Calculated properties

We ran vdW-DF-C09 on orthorhombic BaO₄IBr [Aea2] (remark: doubtful: it relaxed to a cell whose proportions differ from the given one's by over 8%) and found that its formation energy is -1.17 eV/atom.